Calculated properties

Si(100)-(2×1), with one H on each dimer atom, reaction Si-H* + SiHCl3 → Si-SiHCl2* + HCl, 1.18 nm² cell
functional: r²SCAN+rVV10
remark: this method missed its lab check on barriers
activation energy from the adsorbed state: 1.93 eV
transition-state energy referenced to the reactants at infinite separation: 1.64 eV

amorphous SiO₂ functionalized with Si-CH₃ at 4.1 groups per nm², etch step (*O)3Si(CH3) + HF(g) + H2O(g) → (*O)3SiF + CH4(g) + H2O(g) (HF replacing CH3, with H2O as the proton's relay), at the Si that starts bonded to O at 1.61, O at 1.64, O at 1.66 and C at 1.84 Å, whose 1.84 Å bond breaks, 1.45 nm² cell
functional: r²SCAN+rVV10
remark: this method missed its lab check on barriers; a lower path may exist; may include the release of crowding strain; one patch of a glass that a learned potential made; one site of one small amorphous model
activation barrier relative to the adsorbed reactants: 2.48 eV
ΔE‡ measured from the separated reactants: 1.35 eV
ΔE‡_rev (adsorbed products → TS): 3.54 eV

otherwise uncovered Si₀.₅Ge₀.₅(001)-2×1, commensurate with the silicon lattice at −2.0% strain, reaction SiH2CH3* → SiH(CH3)* + H* (decomposition of an adsorbed fragment; the group's H moves to a surface Si atom that is three or more bonds from its site, and its Si atom bonds to a surface Ge atom that is two bonds from its site) at the two atoms of one dimer (Si-SiH2CH3 and Si-H), 2.36 nm² cell
functional: HSE06-D3(BJ)//r²SCAN+rVV10
remark: r2SCAN+rVV10 missed its lab check on barriers; a spin crossing wasn't calculated; a state with two lone dangling bonds may have a lower, spin-polarized form; a structure isn't fully relaxed; one random arrangement of the alloy
E_act, measured from the start of the reaction coordinate: 1.11 eV
barrier for the reverse reaction: 1.22 eV

amorphous Si₃N₄, surface groups: 4.3 NH₂/nm² + 4.3 NH/nm², reaction W(CO)6 → WC6O6* (in which the surface's Si-N bond parts), 1.16 nm² cell
functional: optB88-vdW//r²SCAN+rVV10
remark: r2SCAN+rVV10 missed its lab check on barriers; its edge-sharing tetrahedra may be unusually reactive; one patch of a glass that a learned potential made; the slab has a lower form
activation energy from the adsorbed state: 1.17 eV
transition-state energy referenced to the reactants at infinite separation: 0.49 eV

amorphous HfO₂ surface with 6.7 F atoms per nm², reaction BuSH → SBu* + H* (by S-H scission; BuSH = butanethiol), 1.19 nm² cell
functional: optB88-vdW//r²SCAN+rVV10
remark: r2SCAN+rVV10 missed its lab check on barriers; includes a rearrangement of the surface; one patch of a glass that a learned potential made; the slab has a lower form
activation energy from the adsorbed state: 0.88 eV